First-principles data

1. Au4PbSiP4 in Amm2: DFT-PBEsol volume 19.8 Å³ per atom
2. Hf2 S6 Zr1 in R-3, no. 148: PBE+D3(BJ) volume 21.6 Å³ per atom